NH3/(2×2)-O/Ru(0001) with a quarter monolayer of hcp-site O, molecularly adsorbed at 0.99 per nm²
functional: RPBE
closest bonding distance of adsorbate N to surface Ru: 2.24 Å